Calculations on the etch step *AlF2 + HF(g) → *AlF2-F + H (on 1 O), where F is shared with Al (HF splitting its H-F bond; once the site has reacted with 2 HF) on clean α-Al2O3(1-102) surface (simulation box with 1.22 nm² in-plane area) with HSE06-D3(BJ)//r2SCAN+rVV10 (remark: not checked against measurements; a barrierless path may exist; a higher saddle may lie on the way; the saddle covers only a later part of the step; the saddle covers only part of the step) yield a reverse activation energy of 0.17 eV.
Calculations on Ti(NMe2)4 adsorbed on fluorinated rutile SnO2(110), with 4.7 terminal F and 4.7 bridging F per nm² (0.78 intact molecules per nm²) with r2SCAN+rVV10 (remark: not checked against measurements; the gap nearly closes, so it's sensitive to the cell and method; depends on the slab's thickness; at best metastable, as a reacted form is lower in r2SCAN+rVV10) yield an E_ads (negative for stable adsorption) of -2.14 eV.